Task: estimate the MACE-MPA-0 (machine-learned potential) result for rhombohedral W₃Ti₂ in R3̄m, No. 166 (ε_biax = +3% in the (0001) plane, all other strains zero) (remark: without LO-TO splitting).
Answer: top zone-centre optical mode 253 1/cm

Task: estimate the GGA-PBEsol result for AgInSnTe3Se in P1 (remark: without LO-TO splitting).
Answer: top zone-centre optical mode 207 1/cm